Ti4NbGa3 (I4/mcm), (100) surface, 10.1 Å film by r2SCAN+D3(BJ)-ATM => vacuum work function 4.12 eV
LaRhGa (P4/nmm), (100) surface, 10.7 Å film by r2SCAN meta-GGA => vacuum work function 3.20 eV
CoAuSn4 (No. 123), (101)-oriented surface, 11.1 Å film by DFT (PBEsol) => vacuum work function 4.25 eV
Ti2VSn2S10 (C2/m), sheet, 1 layer by rVV10 => vacuum work function 6.12 eV